* orthorhombic AuYSrSTe<sub>2</sub> (Cmcm, No. 63): HSE06 calculated direct band gap 1.503 eV
* tetragonal RuRb<sub>2</sub>O<sub>2</sub>Cl<sub>4</sub> (I4/mmm, No. 139): GW (G0W0 from r2SCAN) calculated direct band gap 4.268 eV
* YAgZnAl2 (I4mm): HSE06 (remark: without LO-TO splitting) maximum zone-center phonon frequency (no LO-TO splitting) 284 cm^-1
* tetragonal AlIn<sub>4</sub>P<sub>5</sub> (I-4m2, No. 119): r2SCAN+D3(BJ)-ATM (remark: doubtful: it includes the strain energy of another functional's geometry) formation energy per atom -0.43 eV/atom